Within r²SCAN+rVV10, Cu₂ZnGeTe₃Se (Cm) is found to have a magnetization M of 0.0 μB per atom.
Within DFT-HSE06, BiAuO₂ (P2₁/m) is found to have a calculated band gap of 2.0 eV.
Within DFT-r2SCAN, RbNa3Ag8 (R3m) is found to have a bulk modulus B0 of 48 GPa.
Within an independent-particle absorption spectrum (r²SCAN, shifted to G0W0's gap), AuInSe2 (I-42m) (gap: G0W0, wavelength: 248, thickness: 500) is found to have a calculated blueshift of the optical absorption onset from the electronic band gap of 0.37 eV, a n at 248 nm of 2.98 and a 248 nm birefringence of 0.140.
In₂GeS (I4̄2d) was studied in HSEsol, where its calculated band gap equals 0.7 eV.
Within r²SCAN+U, huntite-type lanthanum iron borate is found to have a mass density of 4.36 g cm⁻³ and a formation energy with respect to competing phases of 15 meV atom⁻¹.
the Ta₂MnB₂ (2 1 1) surface (P4/mbm) was studied in r²SCAN+rVV10, where its vacuum work function equals 4.3 eV.
Within r²SCANh, Sr₂Ti₃O₈ (Cmm2) is found to have a magnetization M of 0.0 μB per atom.